{"compound": "Rb2NaCoF6", "space_group": "Fm-3m", "system": "bands: r2scan", "method": "r²SCAN", "frontier d-band width W [eV]": 2.77, "largest hopping integral in the frontier d bands [eV]": 0.027, "energy spread of the frontier d-orbital levels [eV]": 2.59}
{"compound": "LiCr2O4", "space_group": "Fd-3m, No. 227", "method": "PBEsol", "frontier d-band width W [eV]": 2.03, "largest hopping integral in the frontier d bands [eV]": 0.195, "energy spread of the frontier d-orbital levels [eV]": 0.01}
{"compound": "Rb2LiFeF6", "space_group": "Fm-3m, No. 225", "system": "bands: r2scan", "method": "r²SCAN", "frontier d-band width W [eV]": 2.58, "largest hopping integral in the frontier d bands [eV]": 0.029, "energy spread of the frontier d-orbital levels [eV]": 2.35}
{"compound": "lithium iron silicate", "space_group": "I2_12_12_1, No. 24", "system": "bands: r2scan", "method": "r²SCAN", "frontier d-band width W [eV]": 2.05, "largest hopping integral in the frontier d bands [eV]": 0.114, "energy spread of the frontier d-orbital levels [eV]": 1.71}
{"compound": "beta-copper pyrophosphate", "space_group": "C2/m, No. 12", "method": "PBEsol", "frontier d-band width W [eV]": 2.45, "largest hopping integral in the frontier d bands [eV]": 0.303, "energy spread of the frontier d-orbital levels [eV]": 1.28}
{"compound": "MgTiSCl3", "space_group": "Pc, No. 7", "system": "bands: r2scan", "method": "r²SCAN", "frontier d-band width W [eV]": 1.21, "largest hopping integral in the frontier d bands [eV]": 0.259, "number of dimensions spanned by the strong hopping paths": 2, "energy spread of the frontier d-orbital levels [eV]": 0.19}
{"compound": "cubic perovskite rubidium manganese trichloride", "system": "bands: r2scan", "method": "r²SCAN", "frontier d-band width W [eV]": 3.23, "largest hopping integral in the frontier d bands [eV]": 0.307, "energy spread of the frontier d-orbital levels [eV]": 1.64}
{"compound": "CoF2·2H2O", "space_group": "Imm2, No. 44", "method": "PBEsol", "frontier d-band width W [eV]": 2.21, "largest hopping integral in the frontier d bands [eV]": 0.331, "energy spread of the frontier d-orbital levels [eV]": 1.07}
{"compound": "Li7VF9", "space_group": "Cm", "method": "PBEsol", "frontier d-band width W [eV]": 2.17, "largest hopping integral in the frontier d bands [eV]": 0.549, "energy spread of the frontier d-orbital levels [eV]": 0.15}
{"compound": "Na2CuF4", "space_group": "P2_1/c, No. 14", "method": "PBEsol", "frontier d-band width W [eV]": 0.22, "largest hopping integral in the frontier d bands [eV]": 0.019, "energy spread of the frontier d-orbital levels [eV]": 0.00}
{"compound": "Zn2CrO4", "space_group": "Fd-3m, No. 227", "system": "bands: r2scan", "method": "r²SCAN", "frontier d-band width W [eV]": 0.75, "largest hopping integral in the frontier d bands [eV]": 0.070, "energy spread of the frontier d-orbital levels [eV]": 0.00}